Simulation summary

Formula  Space group  Method  Formation energy [eV per atom]
monoclinic BaSb$_{2}$Se$_{4}$  No. 14  r²SCAN+rVV10  -0.94
Mn2Fe  C2/c  r2SCAN  0.13